Within HSE06, LaIr2GeP (space group P4/nmm) is found to have a density of electronic states g(E) within roughly 0.2 eV on either side of the Fermi level of 0.320 states/eV per atom.

Within r2SCAN, a (101) film of Ta2Al (about 10 Å thick, with Co for the outermost Al) is found to have a density of electronic states g(E) within roughly 0.2 eV on either side of the Fermi level of 0.896 states/eV per atom.

the (110) WIr2Ga surface (space group P4/mmm) (10.0 Å thick layer) was studied in HSEsol+SOC (remark: doubtful), where its density of electronic states g(E) within roughly 0.2 eV on either side of the Fermi level equals 0.423 states/eV per atom.

the (010) IrPdSi2 surface (space group P21/m) (5.3 Å thick layer) was studied in r2SCAN, where its density of electronic states g(E) within roughly 0.2 eV on either side of the Fermi level equals 0.352 states/eV per atom.

the (10-10) La3Rh2NiSn3 surface (space group P-62m) (19.4 Å thick layer) was studied in vdW-DF3-opt2, where its density of electronic states g(E) within roughly 0.2 eV on either side of the Fermi level equals 0.623 states/eV per atom.

Ca5LaN4 (space group C2/m) was studied in LDA, where its density of electronic states g(E) within roughly 0.2 eV on either side of the Fermi level equals 0.246 states/eV per atom.

A (100)-oriented film of Rh3Sn4 (~12 Å thick) was studied in HISS (remark: doubtful), where its density of electronic states g(E) within roughly 0.2 eV on either side of the Fermi level equals 0.319 states/eV per atom.

Within PBEsol, a (101)-oriented film of RuCo4Al5 (around 11 Å thick, {510} surface in the parent cubic setting, substitutional Ti on the outermost Al sites) is found to have a density of electronic states g(E) within roughly 0.2 eV on either side of the Fermi level of 0.656 states/eV per atom, a spin polarization near EF of -13.24 % and a maximum site-projected spin moment of 1.321 μB.

Y3Al (space group Pm-3m) was studied in optPBE-vdW, where its density of electronic states g(E) within roughly 0.2 eV on either side of the Fermi level equals 1.238 states/eV per atom and its Fermi-surface average of vF equals 2.914 10⁵ m/s.

Within HSE06, a (11-20) film of SrCu3 (about 10 Å thick, with Zn for the outermost Cu) (remark: doubtful) is found to have a density of electronic states g(E) within roughly 0.2 eV on either side of the Fermi level of 0.335 states/eV per atom.

Within HSE06, the (101) Nb5Cr4Fe surface (space group P4/mmm) (12.0 Å thick layer) is found to have a density of electronic states g(E) within roughly 0.2 eV on either side of the Fermi level of 0.645 states/eV per atom, a spin polarization near EF of -31.14 % and a maximum site-projected spin moment of 3.777 μB.

Within LDA, the (110) Mg4ScRh5 surface (space group P4/mmm) (6.6 Å thick layer) is found to have a density of electronic states g(E) within roughly 0.2 eV on either side of the Fermi level of 0.942 states/eV per atom.

Within PBEsol, the (010) Ca2MnBiO6 surface (space group C2/m) (8.3 Å thick layer) (remark: not the ground state) is found to have a density of electronic states g(E) within roughly 0.2 eV on either side of the Fermi level of 0.281 states/eV per atom, a spin polarization near EF of 63.82 % and a maximum site-projected spin moment of 2.590 μB.

Within HSE06, the (110) surface of Fe5CoNi4 (space group P4/mmm) (3.5 Å film) is found to have a density of electronic states g(E) within roughly 0.2 eV on either side of the Fermi level of 0.253 states/eV per atom, a spin polarization near EF of 17.20 % and a maximum site-projected spin moment of 3.391 μB.

Within PBEsol, the (001) PdSbF6 surface (space group Fm-3m) (12.5 Å thick layer) is found to have a density of electronic states g(E) within roughly 0.2 eV on either side of the Fermi level of 0.565 states/eV per atom.

Within r2SCAN, PdTa2Te6 (space group C2/m) is found to have a density of electronic states g(E) within roughly 0.2 eV on either side of the Fermi level of 0.245 states/eV per atom.